Simulation summary

r2SCAN predicts that ScRh2B2 (space group Fddd) has an E_f of -0.64 eV per atom.
r2SCAN gives the (110) surface of L12 LaTl3 (space group Pm-3m) an E_surf of 0.74 J m⁻².
PBE predicts that Ti₂SiTe₂ (space group #166) has a magnetic moment of 0.00 μ_B/atom.
r2SCAN+U predicts that SrMnHf2O6 (space group Pmc21) has a magnetic moment of 0.00 μ_B/atom.
r2SCAN predicts that Ti2Cu3Al (space group P63/mmc) has an E_f of -0.28 eV per atom.
r2SCAN+U gives FeNiOF₃ (space group #31) a calculated band gap of 2.93 eV.
In the lab, ZnP2 (phase not stated) shows a formation enthalpy of -0.3513 eV/atom (298 K, relative to white phosphorus). r2SCAN+rVV10 gives beta-ZnP₂ (space group #14) an E_f of -0.31 eV per atom.
PBE predicts that the Er-Cu-Sn compound ErCuSn (space group #186) has an E_f of -0.59 eV per atom.
r2SCAN+rVV10 predicts that the zinc manganese sulfide ZnMnS₂ (space group #156) has a largest atom-resolved magnetic moment of 4.09 Bohr magnetons, a saturation magnetisation μ_0M_s of 0.00 T and a FM stabilisation energy against the most favourable competing order of -140 meV per magnetic atom.
r2SCAN predicts that 1T-LiTiS2 (space group P-3m1) has an elastic shear modulus of 48 GPa and a modulus of elasticity of 113 GPa.
r2SCAN gives EuBe3Al2O7 (space group Cm) an E_f of -3.08 eV per atom.
HSE06 predicts that KSi₂O₄Cl (space group #166) has a calculated band gap of 5.03 eV.